DFT results

We ran PET-OMat-S (machine-learned potential) on In3Al5As3Sb5 in R3m and found that its arithmetic mean of the Voigt and Reuss shear moduli is 24.98 GPa, its polycrystalline Young's modulus (Hill) is 63.78 GPa, its elastic stiffness coefficient c11 is 82.80 GPa, its elastic stiffness coefficient c12 is 30.56 GPa, its elastic stiffness coefficient c13 is 26.52 GPa and its elastic stiffness coefficient c33 is 95.63 GPa. We ran DFT-HSE06 on Sr₂Ag₂MgO₂Se₂ in I4/mmm (remark: without LO-TO splitting) and found that its highest Γ-point phonon frequency is 493 cm-1. We ran DD-RSH-CAM on Ga2Al4P5As in P3m1 (-1.5% biaxial strain in the (0001) plane) and found that its calculated band gap E_g is 1.9 eV. When fluorite-type platinum dialuminide (-1% strain applied along the [111] axis) is calculated with DFT-r2SCAN, the average DOS within approximately ±0.2 eV of the Fermi level is 0.375 states/eV per atom, the average v_F is 10.40 10⁵ m/s, the total energy per atom referenced to zero strain is 0.792 meV atom⁻¹ and the applied uniaxial stress (σ > 0 for tension) is -1.434 GPa. We ran r2SCAN-L on barium hexafluoronickelate(IV) in R-3m (+1.5% (0001) biaxial strain) and found that its average volume per atom is 14 Å3/atom. When KNaLiAu₃P₂ in R3m is calculated with DFT-r2SCAN, the unit-cell parameter a is 5.824 Å, the unit-cell parameter c is 18.24 Å, the D_calc is 6.710 g cm⁻³ and the mean nearest-neighbor separation is 2.616 Å. We ran DFT-PBEsol on Co₃Si₂ in R-3m (lattice fixed to that of Co₃Ge₂) and found that its average DOS within approximately ±0.2 eV of the Fermi level is 1.057 states/eV per atom, its spin polarization P close to the Fermi level is -43.19 % and its maximum site-projected spin moment is 0.311 μ_B. When Zr₂VMnGe₂ in P-4m2 is calculated with DFT-PBEsol (remark: doubtful), the magnetization M is 0.2 μB per atom. We ran PET-OMat-S (machine-learned potential) on TiCo₄Ge₃ in I4/mmm (+2.4% (001) biaxial strain) and found that its total energy per atom referenced to zero strain is 6.801 meV atom⁻¹ and its average in-plane normal stress (+ tensile, − compressive) is 3.961 GPa. We ran DFT-HSE06 on rhombohedral bismuth iron oxide and found that its calculated band gap E_g is 3.5 eV. We ran DFT (LDA) on Ag₅Cu₃ in I4mm (under uniaxial strain of -3% in the [100] direction, other dimensions fixed) and found that its calculated band gap E_g is 0.0 eV. We ran WC on Pb₂FeMoO₆ in I4/m and found that its magnetization M is 0.4 μB per atom. We ran PBEsol+DMFT on iron platinum in Pmma and found that its largest paramagnetic-state d-shell local moment at long times is 2.425 μ_B and its largest instantaneous d-shell magnetic moment is 2.730 μ_B. We ran DFT (LDA) on RhNi₄ in I4/mmm and found that its average DOS within approximately ±0.2 eV of the Fermi level is 1.741 states/eV per atom, its spin polarization P close to the Fermi level is -42.84 %, its maximum site-projected spin moment is 0.637 μ_B and its orbital magnetic moment μ_L of the most magnetic species is 0.048 μ_B. When Sr₃SiSe in Imma is calculated with vdW-DF-C09, the average volume per atom is 36 Å3/atom. When copper antimony ditelluride in Amm2 is calculated with mBEEF, the average volume per atom is 24 Å3/atom. We ran DFT (LDA) on CuCr2S4 in P2/m and found that its magnetization M is 0.7 μB per atom. Experimentally, CuCr2S4 (spinel, Fd-3m) has a saturation moment per atom of 0.71 μB (approximate value). We ran DFT-HSE06 on BeZn₃Se₄ in P-43m (-1.5% strain applied along the [001] axis) and found that its calculated direct band gap is 2.896 eV, its directionally averaged hole effective mass (harmonic mean) is 0.414 mₑ, its total energy per atom referenced to zero strain is 0.908 meV atom⁻¹ and its applied uniaxial stress (σ > 0 for tension) is -0.886 GPa. We ran GW (G0W0 from HSE06) on Ga₃AlPAs₃ in Pmm2 (lattice fixed to that of Ga₃AlPSb₃) and found that its calculated direct band gap is 0.696 eV. We ran DFT-PBEsol on silver tetracyanoborate in P-43m and found that its bulk modulus K is 42 GPa. When In₅CN₄ in I4/m (+2.25% (110) biaxial strain, out-of-plane dimension fixed) is calculated with DFT-r2SCAN, the mean nearest-neighbor separation is 2.341 Å, the shortest C–neighbor distance in the first coordination shell is 2.366 Å and the longest C–neighbour distance in the first coordination sphere is 2.396 Å. When CuC2N3 in Pnma is calculated with DFT-r2SCAN, the average volume per atom is 14 Å3/atom. We ran LDA (VWN) on RuGeO4 in Cmmm (on the lattice of RuWO4) and found that its average DOS within approximately ±0.2 eV of the Fermi level is 0.627 states/eV per atom. We ran DFT-HSE06 on Ca₃ZnO in Pm-3m (+2% (110) biaxial strain) and found that its average DOS within approximately ±0.2 eV of the Fermi level is 0.439 states/eV per atom, its total energy per atom referenced to zero strain is 4.917 meV atom⁻¹ and its average in-plane normal stress (+ tensile, − compressive) is 1.854 GPa. When CuAg₂PCl₆ in R3 is calculated with SevenNet-0+D3(BJ) (machine-learned potential), the ΔH_f is -0.6 eV per atom. We ran DFT-PBEsol on CsMgP in P4/nmm and found that its ΔH_f is -0.7 eV per atom. When TiTa₄Fe₅ in P4/mmm (+2.4% (001) biaxial strain, out-of-plane dimension fixed) is calculated with DFT-PBEsol (remark: doubtful), the average DOS within approximately ±0.2 eV of the Fermi level is 0.765 states/eV per atom, the spin polarization P close to the Fermi level is 70.41 % and the total energy per atom referenced to zero strain is 23.86 meV atom⁻¹. We ran optPBE-vdW on Na2TlPO4 in I-42m and found that its calculated band gap E_g is 3.6 eV. When hexagonal Sb₂Te in P-3m1 (-1.5% strain applied along the [11-20] axis) is calculated with DFT (LDA), the average DOS within approximately ±0.2 eV of the Fermi level is 0.075 states/eV per atom. When SnGeCSi₅ in P222 is calculated with DFT-HSE06, the calculated band gap E_g is 0.0 eV. We ran DFT (LDA) on wurtzite mercury(II) sulfide (remark: doubtful: it includes the strain energy of another functional's geometry) and found that its relative total energy (P3221 phase taken as zero) is -10.56 meV atom⁻¹. When Ta₆W₅Al in Immm is calculated with DFT-PBEsol, the average DOS within approximately ±0.4 eV of the Fermi level is 0.664 states/eV per atom, the arithmetic mean of the Voigt and Reuss shear moduli is 97.37 GPa, the polycrystalline Young's modulus (Hill) is 257.9 GPa, the polycrystalline Poisson's ratio ν (Hill average) is 0.324, the polycrystalline P-wave velocity is 4.693 km s⁻¹ and the transverse acoustic velocity v_T in polycrystalline form is 2.393 km s⁻¹.